* tetragonal (P42/nmc) HfO2:Gd with Gd at a cation-site fraction of 6.25% and compensating V_O at an O-site fraction of 1.56%, σ = 0, single SQS configuration, Hf30Gd2O63: r²SCAN (remark: not checked against measurements; the tetragonal cell has distorted in this method) short lattice constant of the pseudocubic cell 5.112 Å, intermediate pseudocubic lattice parameter 5.113 Å, length of the longest pseudocubic cell edge 5.176 Å
* polar o-ZrO2 with 3.12% of the cations replaced by Mg and 1.56% of the O sites left vacant as compensation, epitaxially strained to the (001) plane of the polar phase at +3% biaxial strain, in its own lowest-energy orientation, single Zr31MgO63 SQS: LDA (remark: not checked against measurements) short lattice constant of the pseudocubic cell 4.913 Å, intermediate pseudocubic lattice parameter 5.165 Å, length of the longest pseudocubic cell edge 5.359 Å